Calculations on the reaction ZrI* + H* → Zr* + HI* on Al-terminated D023-ZrAl3(110) with RPBE//rev-vdW-DF2 (remark: this method puts whole depositions too far uphill) yield a reaction energy at infinite separation of the adsorbed species of 2.51 eV.
Calculations on the etch step F2(g) → F (on a further Si) + F (on the site's own Si), with the surface's Ge-Si and Si-Ge parted (the first reaction of F2 near the Si-Si back bond of (*Ge)(*Si)SiF2; once the site has reacted with 1 F2) on F-terminated Si0.5Ge0.5(100)-(2×1) with one F per dimer atom (at a site with one Si that starts bonded to F at 1.59, F at 1.59, Si at 2.34 and Ge at 2.38 Å, 1.22 nm² cell) with rev-vdW-DF2//r2SCAN+rVV10 (remark: r2SCAN+rVV10 missed its lab check on barriers; another bond may react more easily; one random arrangement of the alloy; the saddle may be that of another motion) yield an activation energy from the adsorbed state of 0.03 eV, an energy of the transition state with respect to the infinitely separated reactants of -0.10 eV, an E_a,rev of 6.83 eV and an effective barrier (largest energy rise from an earlier to a later state along the pathway) of 0.03 eV.
With RPBE, we obtain for a 5-atom Ti cluster on bare CoSi2(111), ending in a Si-Co-Si trilayer (without surface reaction) (remark: the same calculation in r2SCAN+rVV10 missed its lab check; a larger cell may hold a lower, longer shape; the flat form may be barely stable, or a saddle; the flat form isn't level) an energy of the heaped or upright form relative to the flat-lying form of 2.55 eV.
Calculations on Re at the Ti position (Re_Ti) in tetragonal strontium titanate [I4/mcm, tetragonal] (net magnetization 0 μB (q = +3), 1 μB (q = +2)) with DD-r2SCAN (remark: depends on the cell's size; may include a distortion of the host itself; such values missed their lab check) yield a FWHM at 0 K of the luminescence from hole capture by a centre of charge +2 of 0.56 eV.
Calculations on the Al(CH3)3* → Al(CH3)2* + CH3* elementary step on ruthenium (0001) with 2.5 acac ligands per square nanometre (1.59 nm² cell, acac: acetylacetonate) with r2SCAN+rVV10//rev-vdW-DF2 (remark: the same calculation in rev-vdW-DF2 missed its lab check on clean surfaces' barriers; the barrier may be too low, as DFT didn't follow the whole path; any barrier to entering the layer is left out; the saddle is mainly another motion than the bond's breaking) yield a transition-state energy referenced to the vapor-phase reactant of -0.99 eV.
With r2SCAN+rVV10, we obtain for the band of the rock of CH3 bonded to C (mixed with the twist of CH2 bonded to C and two Rh; the 3rd highest in wavenumber of 3 such; one mode per cell) at the reacting site before the step Et* + H* → C2H6 (earlier: C2H6 dissociates at a bond to H) on pristine Rh(111) slab (lateral cell size 1.0 nm²) (remark: not checked against measurements) an infrared intensity per cell for polarization perpendicular to the surface of 0.0 km/mol.
Calculations on gallium antimonide [F-43m, cubic] ((111)[11-2] shear superimposed on a constant hydrostatic tensile stress of 2 GPa, other stress components relaxed, stress and strain relative to the hydrostatic state) with r2SCAN yield a bond distance r_Ga–Sb (bond with the largest elongation, shear strain 17.5%) of 2.727 Å, a bond distance r_Ga–Sb (bond with the largest elongation, shear strain 21%) of 2.739 Å, a bond distance r_Ga–Sb (bond with the largest elongation, shear strain 24.5%) of 2.751 Å, a bond distance r_Ga–Sb (bond with the largest elongation, shear strain 28%) of 2.763 Å, a bond distance r_Ga–Sb (bond with the largest elongation, shear strain 31.5%) of 2.774 Å and a bond distance r_Ga–Sb (bond with the largest elongation, shear strain 35%) of 2.786 Å.
With r2SCAN molecular dynamics, we obtain for the recoil ejection of Cl from the surface of rearranged form of amorphous SiO2 with OH, then modified (OH replaced by Cl: 0.7 per nm²) (kick along the outward normal to the Cl atom, which has 1 Cl-Si bond to the surface and lies 0.81 Å below the highest atom, 1.45 nm² cell at 0 K, one trajectory after a recoil of 6.207 eV) (remark: a learned potential made the glass) a potential energy change ΔV at 10.3 fs along the trajectory of 1.16 eV, a potential energy change ΔV at 19.3 fs along the trajectory of 2.37 eV, a potential energy change ΔV at 32.8 fs along the trajectory of 3.71 eV, a potential energy change ΔV at 49.3 fs along the trajectory of 4.52 eV, a potential energy change ΔV at 73.3 fs along the trajectory of 5.06 eV and a potential energy change ΔV at 104.8 fs along the trajectory of 5.15 eV.
With PBEsol (partly with r2SCAN force constants) + T-matrix and Boltzmann transport, we obtain for interstitial Zn in AlSb [F-43m] (neutral, 1e20 defects/cm³, 300 K, relaxation-time approximation) (remark: the same calculation in r2SCAN missed its lab check) a phonon frequency at 50% thermal conductivity accumulation of 1.1 THz and a phonon mean free path (MFP) at which cumulative κ reaches 50% of the total of 320 nm.
Calculations on the Sc-doped Σ3 (111)[1-10] coherent twin grain boundary of fcc Cu (solute coverage of 1.51 nm⁻²) with RPBE (remark: the same calculation in r2SCAN missed its lab check; the solute's site lies off the boundary plane) yield a segregation energy at the most favorable segregation site, referenced to the lowest-energy bulk Cu site (negative means segregation is favorable) of 0.04 eV.
With rev-vdW-DF2, we obtain for Cu(CH3C(CH2)CH3) adsorbed on Al/Cu-terminated θ-CuAl2(101) a nearest surface Al distance from adsorbate Cu of 2.49 Å, a shortest Cu(adsorbate)–Cu(surface) bond length of 2.59 Å, an adsorbate Cu–C bond length of 2.22 Å and a maximum C-C bond length within the adsorbate of 1.50 Å.
With DD-r2SCAN, we obtain for Mg on Hf's site in HfO2 [Pca21] (net spin 1 μB at charge +1 and 0 μB at charge 0, in a metastable form at charge 0) (remark: the same atoms are lower as another defect; the carrier changes its orbital on the way; such barriers missed their lab check, and real ones can be far lower) a Marcus barrier for hole capture in charge state 0 of 0.00 eV.
Calculations on an O atom (bonded to 1 In, 1 Ga and 1 Zn at 1.85 to 2.21 Å) in amorphous oxide with a metal composition of In:Ga:Zn = 2:1:1 (non-defective cell, melt-quench realization 8) with LAK on r2SCAN geometries (remark: such values missed their lab check; a learned potential made the glass) yield a ¹⁷O quadrupolar coupling constant C_Q of 2.23 MHz.
Calculations on interstitial O near the HfO2/Si(001) interface (0.5 Å into the amorphous HfO2 from interface 1, the upper (001) face of Si against HfO2, bonded to 1 Hf + 2 Si at charge 0, bonded to 1 Hf + 1 Si at charge -2) with HISS (remark: one site in one model; shallow levels aren't counted; the defect moves or rebonds away from this site) yield a thermodynamically stable charge state across the entire band gap of Si of 0.00 e.
With r2SCAN+rVV10, we obtain for pyridine adsorbed on Si(100)-(2×1), with one Br on each dimer atom (molecular adsorption, coverage 0.85 nm⁻²) a minimum nonbonded N(ads)···Br(surf) distance of 3.29 Å.
Calculations on missing Al atom near the interface of an Al2O3 film on Al0.25Ga0.75N(0001) (interface 2: N-polar Al0.25Ga0.75N(000-1) against Al2O3, site 4.1 Å into Al0.25Ga0.75N with 4 N neighbours) with TASK (remark: one site in one model; a metastable level in HSE06; a broken-symmetry spin state; the same calculation in HSE06 missed its lab check) yield a +1/0 CTL relative to the Al0.25Ga0.75N VBM of 0.20 eV.
Calculations on vacancy-assisted Fe migration in titanium disilicide [Cmcm, orthorhombic] (substituting for Ti, with an Ti vacancy partner, cell setting a < c < b) with r2SCAN (remark: this method missed its lab check; an upper bound) yield an E_a for diffusion at constant c_v of 4.17 eV.
Calculations on the reaction P-O + H2S → P-SH + H-O of one molecule with one P-O bond in amorphous Si28B6P4O75 (BPSG, 3 B : 2 P : 14 Si) (at a single typical bond 1.57 Å long, where the attacked phosphorus has 4 P–O bonds and the leaving oxygen has 1 O–P and 1 O–Si bonds 123° apart) with PBE0-D3(BJ) on r2SCAN+rVV10 geometries (remark: the same calculation in r2SCAN+rVV10 missed its lab check on reaction energies; the glass is a bond-switching model) yield a ΔE_rxn (vs. free molecule + empty glass, negative = favourable) of 0.64 eV.
Calculations on Nb substituting for Hf in a Mo(110)/monoclinic HfO2(010)/Mo(110) stack (interface 1, 2.4 Å from the electrode's outermost plane, site bonded to 1 Mo and 5 O, 9.4×10¹³ /cm²) with HSE06 (remark: one site in one model; includes another atom's leaving its site; only its sign was checked against measurements) yield an electron Schottky barrier shift (positive if the effective work function rises) of 0.06 eV.
With rev-vdW-DF2, we obtain for an ordered monolayer of the thiol C6H6S (R-SH → RS* + ½ H2, R = phenyl) on pristine (0001) facet of Re (coverage 3.81 molecules nm⁻², 2 per surface cell) (remark: not checked against measurements) a bare-substrate work function of 5.28 eV.
With one-shot HSE06 on r2SCAN+rVV10 orbitals and geometries, we obtain for a free-standing (001) film of 6 cation layers cut from polar orthorhombic (Pca21) Hf0.5Zr0.5O2 (polar axis c, Hf and Zr in alternate planes, with 1 HF taken up on each face per 26 Å² cell, faces named by its polarization as cut) (remark: not checked against measurements; the film left that phase as it relaxed, and what it became depends on the search; sensitive to the arrangement of H; the k-mesh can miss a band edge) an EA of the positively polarized surface of 2.49 eV and an electron affinity (negative polarization face) of 2.86 eV.
With rev-vdW-DF2//r2SCAN+rVV10, we obtain for the etch step (*Ge)(*GeH)2Ge• + CF4(g) → (*Ge)(*GeH)2GeF + CF3(g) (the dangling bond taking F from CF4) on Ge(110):H (1 H per top Ge) (periodic slab with a lateral area of 1.36 nm²) (remark: not checked against measurements) an energy change on adsorption of the intact reactant (negative if bound) of -0.13 eV, a ΔE (separated reactants → separated products) of 0.70 eV, a reaction energy from separated reactants to adsorbed products of 0.54 eV and an energy required to desorb the volatile reaction product of 0.16 eV.
Calculations on Si–Si bond breaking by F⁻ attack on Si(SiH3)F2-SiH3 in water (cluster model for Si) (without additional explicit water molecules, etchant 1 mol L⁻¹, associative route) with PBE0-D3(BJ)/SMD//B3LYP-D4 (remark: this method missed its lab check; no saddle was found, so a constrained structure stands in for it; with so few waters the separated reactants lie too high, so the etchant seems too reactive) yield a ΔG of TS1 for Si-F bond formation at 25 °C with respect to the separate reactants of 19.7 kJ mol⁻¹ and a ΔG_TS2 (Si-Si breaking, T = 25 °C, relative to the free reactants) of -13.5 kJ mol⁻¹.
Calculations on an O atom (neighbours Zn at 1.96 Å (which has 5 O), Zn at 2.00 Å (4 O), In at 2.10 Å (5 O), In at 2.35 Å (6 O)) in a-InZnO (In:Zn = 1:5) (non-defective cell, melt-quench realization 6) with HSE06 ΔSCF on r2SCAN geometries (remark: not checked against measurements; a learned potential made the glass) yield an O 1s BE shift vs. mean O BE of the defect-free film of -0.23 eV.